First-principles data

r2SCAN predicts that Ga substituting for Zn in Sr5Mg4Zn (P4/mmm) (1 in 4) has an energy of substitution of -0.59 eV.

HSE06 gives a substitutional Zr impurity at the Nb site (Zr_Nb) (site 3 of 3) in Nb5PtRu6 (C2/m, no. 12) (on 1 of 10 sublattice sites) (remark: doubtful: the cells may differ in a second way, such as a distortion that only some of them made, so their differences needn't come from the stated change) an energy of substitution of -0.80 eV.

r2SCAN predicts that a substitutional Zr impurity at the Sb site (Zr_Sb) (site 2 of 2) in trigonal GeSb4Te7 (on 1 of 16 sublattice sites) (remark: doubtful: it includes the strain energy of another functional's geometry) has an energy of substitution of -1.88 eV.

SevenNet-0 (machine-learned potential) predicts that a substitutional Se impurity at the N site (Se_N) (site 3 of 5) in C2Hf3N5Nb4 (P1, no. 1) (on 1 of 10 sublattice sites) has an energy of substitution of 3.61 eV.

MACE-MPA-0+D3(BJ) (machine-learned potential) predicts that a substitutional Li impurity at the Hg site (Li_Hg) in HgSe (P4_2/mnm, no. 136) (on 1 of 16 sublattice sites) has an energy of substitution of -1.76 eV.

MACE-MPA-0 (machine-learned potential) predicts that a substitutional Zn impurity at the Cu site (Zn_Cu) in AgCuGeHgS4 (I-4, no. 82) (on 1 of 4 sublattice sites) has an energy of substitution of -0.61 eV.

r2SCAN+rVV10 gives Pb substituting for Al in Ga3AlN2P2 (Amm2) (1 in 4) an energy of substitution of 3.50 eV.

PBEsol predicts that a substitutional Al impurity at the B site (Al_B) (4-fold site) in alpha-B3H8K (on 1 of 12 sublattice sites) has an energy of substitution of 0.77 eV.

HSE06 predicts that a substitutional Ga impurity at the Si site (Ga_Si) (site 4 of 5) in ordered Ge0.125Si0.875 (Pmma, no. 51) (on 1 of 28 sublattice sites) (remark: doubtful: it includes the strain energy of another functional's geometry) has an energy of substitution of 0.87 eV.

PBEsol gives a substitutional P impurity at the Te site (P_Te) in CHfTeZr (P6_3mc, no. 186) (on 1 of 8 sublattice sites) an energy of substitution of -0.54 eV.

TM predicts that Si substituting for Pt in Pt (Fm-3m) (1 in 27) (remark: doubtful: it includes the strain energy of another functional's geometry) has an energy of substitution of -1.57 eV.

HSE06 predicts that a substitutional P impurity at the O site (P_O) (next to 1 Ge and 1 Hf) in Ge2HfO9Sr3 (P-3m1, no. 164) (on 1 of 27 sublattice sites) has an energy of substitution of 7.81 eV.

r2SCAN+SOC gives a substitutional Sc impurity at the Y site (Sc_Y) (10-fold site) in Pd2Y3 (R-3, no. 148) (on 1 of 18 sublattice sites) (remark: doubtful: it includes the strain energy of another functional's geometry) an energy of substitution of 0.06 eV.

r2SCAN+rVV10 predicts that a substitutional Ru impurity at the Ir site (Ru_Ir) in Al2HfIr (Cmcm, no. 63) (on 1 of 8 sublattice sites) (remark: doubtful: it includes the strain energy of another functional's geometry) has an energy of substitution of 1.20 eV.

WC predicts that Pb substituting for In (site 1 of 2) in Mg12AuIn3 (P4/mmm) (1 in 6) (remark: doubtful: it includes the strain energy of another functional's geometry) has an energy of substitution of 0.06 eV.

PBEsol gives a substitutional Bi impurity at the Te site (Bi_Te) in PbTe (Cmcm, no. 63) (on 1 of 16 sublattice sites) an energy of substitution of 1.11 eV.